DFT results

[LDA] FePdSi₂ (iron palladium silicide) [P2₁], (001) facet, slab thickness = 4.7 Å (remark: doubtful): electron affinity = 4.81 eV
[HSE06] Ga₂AlSbAs₂(010) slab [Imm2], slab thickness = 8.3 Å: electron affinity = 3.79 eV
[HSE03] ferroelectric orthorhombic hafnium oxide(100) slab, slab thickness = 5.3 Å: electron affinity = 2.93 eV [experiment: HfO2 (phase not stated): electron affinity 2.7 eV]
[HSE03] MnPS3, neutral Mn vacancy in a sheet, 30-atom cell (remark: not the ground state; doubtful: the step to a band edge, which was taken from another method's bands, may not hold here): electron affinity = 6.14 eV
[SCAN] Al₆C₃SeS₂, thin film exposing the (101̄0) face, approximately 10 Å in thickness, {11-20}-oriented in the parent hexagonal frame, gallium in place of the outermost aluminum: electron affinity = 3.44 eV
[PBE] monoclinic InGaO₃(100) slab, slab thickness = 12.7 Å: electron affinity = 4.96 eV
[PBEsol+D3(BJ)] indium monosulfide [P6₃/mmc], free-standing 2D crystal, number of layers: 2: electron affinity = 4.78 eV
[PBE] rutile GeO2 [P42/mnm], (100) surface, 8.9 Å film: electron affinity = 6.55 eV
[HSE06@PBE] Bi₄SSe₅ [Pm], free-standing 2D crystal, number of layers: 2 (remark: doubtful): electron affinity = 4.83 eV
[r2SCAN] Pb₂SnSe₃ (lead tin selenide) [Immm], (100) facet, slab thickness = 4.3 Å: electron affinity = 3.24 eV
[r2SCAN] Sb2SeTe2 [R3m], sheet, 1 layer (remark: doubtful): electron affinity = 4.58 eV
[PBEsol] calcium oxide, thin film exposing the (001) face, thickness of about 14 Å, with substitution of the outermost Ca by Sr: electron affinity = 0.97 eV
[LDA] thallium(I) oxide [R3̄m], free-standing 2D crystal, number of layers: 3: electron affinity = 4.32 eV
[PBEsol] R-niobium pentoxide(100) slab, slab thickness = 19.3 Å: electron affinity = 4.56 eV [experiment: Nb2O5 (phase not stated): electron affinity 4.25 eV (from conduction band minimum versus vacuum)]
[PBEsol] InScZnO₄ (indium scandium zinc oxide) [R3m], (112̄0) facet, slab thickness = 3.4 Å: electron affinity = 3.61 eV
[LDA] yttrium orthoaluminate, thin film exposing the (112̄0) face, thickness ≈ 11 Å, indices referred to the ordered cell: electron affinity = 2.77 eV
[HSE06] Bi2Sb4Te9, sheet: electron affinity = 4.36 eV
[PBEsol] tantalum pentoxide(010) slab [Pmmn], slab thickness = 13.0 Å: electron affinity = 4.66 eV [experiment: Ta2O5 (phase not stated): electron affinity 3.2 eV]
[PBEsol] cuprite (cuprous oxide), (111) facet, slab thickness = 4.9 Å: electron affinity = 4.44 eV [experiment: Cu2O (cuprite, Pn-3m): electron affinity 3.1 eV (300 K, approximate value)]
[HSE06@PBE] iridarsenite (iridium diarsenide), (010) facet, slab thickness = 6.1 Å: electron affinity = 4.45 eV
[PBEsol] gallium niobate(100) slab [C2/m], slab thickness = 17.9 Å: electron affinity = 4.37 eV
[HSE03] Si₂AsP, free-standing 2D crystal (remark: doubtful): electron affinity = 3.69 eV
[HSE06@PBE] Ba2YNbO6 [Fm-3m], (110) surface, 8.9 Å film: electron affinity = 2.67 eV
[PBEsol] Al₂Ga₂P₂AsSb(010) slab [Cm], slab thickness = 8.0 Å: electron affinity = 4.24 eV